PBEsol on HSE06 geometries gives the Ga$_{In}$–N$_{O}$ pair in bixbyite In$_2$O$_3$ in Ia-3 (charge +2, spin 1/2, on the In site with 6 O at a mean 2.19 Å, about C1 symmetry, nucleus: In with 6 O at 2.13 to 2.34 Å, 3.32 Å from the atom with the most spin) (remark: the isotropic part lacks core polarization) a ¹¹⁵In isotropic hyperfine constant of 120 MHz and a ¹¹⁵In dipolar hyperfine coupling T (A∥ = A$_{iso}$ + 2T) of 9.23 MHz.